DFT results

Sn₂CdMnN₂P₂ (P3m1), 1/1 SL by PET-OMat-S (machine-learned potential) → energy of formation 0.2 eV per atom
CuCo (P4/mmm), 3/3 SL by GGA-PBE → volume 11 Å³ per atom
ZrS₂, two-dimensional (2D) nanosheet, bilayer, 0° twist, S atop Zr by HSEsol → electron affinity 5.3 eV
HgGeSe2, sheet, two layers, parallel, Se over Se by GGA-PBEsol (remark: doubtful: the gap is so narrow that the bands may be crossed or inverted) → calculated smallest direct gap 0.140 eV
ordered In₀.₅Ga₀.₅Te, two-dimensional (2D) nanosheet, bilayer, parallel stacking, Te above a hollow site by r2SCAN+D3(BJ) → lattice constant a 4.184 Å, mean distance to the nearest neighbour 2.684 Å, height between the outermost atoms 14.01 Å, spacing of the two layers' centres 8.741 Å
ZrWN2 (P-6m2) by GGA-PBE → lattice constant a 3.673 Å, lattice constant c 4.424 Å, density 9.740 g/cm³, mean distance to the nearest neighbour 2.120 Å, mean distance from W to its 5 nearest neighbours 2.157 Å
ordered InP₀.₅Sb₀.₅ (P4̄m2) by GGA-PBEsol → bulk modulus 52 GPa
B₂TaNbO₈ (Pmma), 2/2 SL by PBE0@PBE → calculated band gap 5.7 eV